Calculated properties

| Crystal | Symmetry | Functional | Result |
|---|---|---|---|
| AuGeTe | Pca2_1, orthorhombic | r²SCAN | states at the Fermi level per eV per atom of its element (Au 5d) 0.22; states at the Fermi level per eV per atom of its element (Ge 4s) 0.15; states at the Fermi level per eV per atom of its element (Ge 4p) 0.35; states at the Fermi level per eV per atom of its element (Te 5s) 0.028; states at the Fermi level per eV per atom of its element (Te 5p) 0.60 |
| CaMnSbO6 | P-31c, trigonal | r²SCAN+U | elastic constant (C11) 228 GPa; elastic constant (C12) 127 GPa; elastic constant (C13) 73.6 GPa; elastic constant (C33) 107 GPa; elastic constant (C44) 48.0 GPa; elastic constant (C15) 10.7 GPa |
| KNa2AgBr4 | Cmcm, orthorhombic | r²SCAN+rVV10 | nearest neighbours (Ag–Br) 2.65 Å; nearest neighbours (Na–Br) 2.91 Å; nearest neighbours (K–Br) 3.24 Å |
| RbBaPO4 | Pnma | r²SCAN | mean Bader charge (Rb) 0.86 e; mean Bader charge (Ba) 1.67 e; mean Bader charge (P) 3.84 e; mean Bader charge (O) -1.59 e |
| Ca2CdTeO6 | P21/c | r²SCAN shifted to the HSE06 gap | refractive index at long wavelengths 1.91; electronic permittivity 3.64; refractive index at 589 nm 1.94; birefringence at long wavelengths 0.015; birefringence at 589 nm 0.015; Abbe number 35 |
| francisite-type BiCu3O2(SeO3)2I | - | r²SCAN+rVV10 | bulk over shear modulus 2.50; longitudinal sound speed 4.03 km/s; transverse sound speed 2.06 km/s; mean sound speed 2.30 km/s; Debye temperature 278 K; minimum lattice thermal conductivity 0.74 W/(m K) |
| NaSF5 | Pnma, orthorhombic | HSE06 | computed band gap 7.05 eV |
| Ac2ONF | P3m1, trigonal | r²SCAN+SOC | valence spin splitting 530 meV; conduction spin splitting 0.00 meV |
| Fe2B2O5 (iron pyroborate) | P-1, triclinic | r²SCAN+U | net magnetic moment 0.00 μB/atom |
| Mg6AuIn2 | P-62m, hexagonal | r²SCAN | field gradient Vzz (In) 14.1 ×10²¹ V/m²; field gradient's asymmetry (In) 0.00; quadrupole coupling size (In) 264 MHz; highest NQR line (In) 44.0 MHz |
| LaNi2GaSb | P4/nmm | r²SCAN | states at the Fermi level per eV per atom of its element (Sb 5p) 0.28 |
| BaSrSn2 | Cmcm, orthorhombic | r²SCAN | elastic constant (C44) 18.7 GPa; elastic constant (C55) 30.0 GPa; elastic constant (C66) 21.9 GPa |
| Mg2PdIn | P4/mmm, tetragonal | r²SCAN | mean interband ε2 from 800 to 2500 nm 46 |
| AgSb6Te10 | R-3m, rhombohedral | r²SCAN+rVV10 | interband ε2 (3 eV) 19; interband ε2 (5 eV) 2.8 |
| BaMg6Ga4 | P-6m2, hexagonal | r²SCAN | width of hyperbolic range 0.00 eV; mean interband ε2 from 800 to 2500 nm 47 |
| CrIr3 | P63/mmc | r²SCAN+SOC | magnetic anisotropy constant -1.62 MJ/m³; magnetic anisotropy energy -0.55 meV per magnetic atom; spin magnetisation 0.20 T |
| TiMoRh6 | P4/mmm, tetragonal | r²SCAN | mean interband ε2 from 800 to 2500 nm 56 |
| C13H14BClN4O4 | P-1, triclinic | r²SCAN+rVV10 shifted to the HSE06 gap | refractive index at 589 nm (at 28° from a) 1.49; refractive index at 589 nm (at 14° from c) 1.86; refractive index at 589 nm (nearly perpendicular to the ac plane) 1.96 |
| PuSe2Br2 | P-1, triclinic | r²SCAN+rVV10 | band centre from the valence band top (filled shells, Br 4p) -2.59 eV |
| Sc3MgO | Cm, monoclinic | r²SCAN | elastic constant (C46) 3.6 GPa |
| Hf2NbZn2 | C2/m, monoclinic | r²SCAN | states at the Fermi level per eV per atom of its element (Hf 5d) 0.77; states at the Fermi level per eV per atom of its element (Nb 4d) 1.09; states at the Fermi level per eV per atom of its element (Zn 3d) 0.014 |
| Ba4O3F2 | C2/m, monoclinic | r²SCAN | elastic constant (C46) -3.9 GPa |
| NaTl3Cr2O8 | P-3m1, trigonal | r²SCAN | formation energy -1.68 eV/atom |
| Ag4IBrCl2 | I-4 | r²SCAN+rVV10 | volume 28.9 Å³/atom |